Simulation summary

Ga2IrRuSr (space group I-4m2, tetragonal), (100) facet, d_slab = 10.6 Å | r²SCAN | surface energy 1.6 J/m²
MoV2B4 (space group Immm, orthorhombic), (100) facet, d_slab = 6.0 Å | r2SCAN+SOC (remark: doubtful: it includes the strain energy of another functional's geometry) | surface energy 3.6 J/m²
InAuZrTe3 (space group Cmcm), (010) surface, 7.5 Å film | PET-OMat-S (machine-learned potential) | surface energy 0.0 J/m²
Ti2NbC2N (space group I4mm), (110) surface, 13.0 Å film | PBEsol | surface energy 1.6 J/m²
Ag8Pt (space group I4/mmm, tetragonal), (001) facet, d_slab = 6.0 Å | HISS (remark: doubtful: it includes the strain energy of another functional's geometry) | surface energy 1.0 J/m²
Pd3Rb2S4 (space group Fddd, orthorhombic), (010) facet, d_slab = 5.4 Å | r²SCAN | surface energy 0.8 J/m²
In2GaP2As (space group Cm), (010) surface, 8.2 Å film | HSE03 (remark: doubtful: it includes the strain energy of another functional's geometry) | surface energy 0.6 J/m²
Pd6La2B (space group R-3m, rhombohedral), (0001) facet, d_slab = 15.4 Å | PBEsol | surface energy 1.0 J/m²
LaNa3Cl6 (space group R-3, rhombohedral), (11-20) facet, d_slab = 7.0 Å | PET-OMAD-S (machine-learned potential) | surface energy 0.1 J/m²
Li2S (space group P63/mmc), (11-20) surface, 9.7 Å film | r²SCAN | surface energy 0.5 J/m²
Ga2PBi (space group I-42d, tetragonal), (110) facet, d_slab = 4.2 Å | PBEsol | surface energy 0.5 J/m²
Zr8N2O (space group C2/m, monoclinic), (010) facet, d_slab = 11.5 Å | r²SCAN | surface energy 2.1 J/m²
Ti4SnN2O (space group P-6m2), (11-20) surface, 4.6 Å film | HSE06 (remark: doubtful: it includes the strain energy of another functional's geometry) | surface energy 1.8 J/m²
PtCuF6 (space group R-3, rhombohedral), (10-10) facet, d_slab = 7.2 Å | r2SCAN+rVV10 (remark: doubtful: it includes the strain energy of another functional's geometry) | surface energy 1.0 J/m²
rhombohedral NaN3, (10-10) facet, d_slab = 8.4 Å | PBEsol | surface energy 0.4 J/m²
CoIrLaO6 (space group P312, trigonal), (11-20) facet, d_slab = 7.6 Å | r2SCAN+rVV10 (remark: doubtful: it includes the strain energy of another functional's geometry) | surface energy 1.5 J/m²
Sr4S3 (space group R-3m, rhombohedral), (10-11) facet, d_slab = 10.9 Å | LDA (remark: doubtful: it includes the strain energy of another functional's geometry) | surface energy 0.9 J/m²
InCu2Si (space group P21/m, monoclinic), (001) facet, d_slab = 12.5 Å | N12 (remark: doubtful: it includes the strain energy of another functional's geometry) | surface energy 0.7 J/m²
MoTi (space group Pmmn, orthorhombic), (010) facet, d_slab = 11.0 Å | PBEsol | surface energy 2.8 J/m²
AlPtRhMn (space group F-43m, cubic), (110) facet, d_slab = 6.4 Å | PBEsol | surface energy 1.9 J/m²
InCaBr3 (space group Cmcm, orthorhombic), (010) facet, d_slab = 13.8 Å | optB86b-vdW (remark: doubtful: it includes the strain energy of another functional's geometry) | surface energy 0.2 J/m²
Sn2CaS3 (space group I4/mmm, tetragonal), (110) facet, d_slab = 8.6 Å | HSE06 (remark: doubtful: the reference from which the result counts may be unsound) | surface energy 0.3 J/m²
PdLa3 (space group Cmcm, orthorhombic), (110) facet, d_slab = 11.0 Å | r²SCAN | surface energy 0.9 J/m²
monoclinic WP2, (110) facet, d_slab = 8.7 Å | r2SCAN+SOC (remark: doubtful: it includes the strain energy of another functional's geometry) | surface energy 1.4 J/m²